At the GGA-PBEsol level, Ti7VSi8 in Pmmm shows a bulk modulus of 149 GPa.
At the GGA-PBEsol level, Cs3RbBr4F4 in Amm2 shows a bulk modulus of 20 GPa.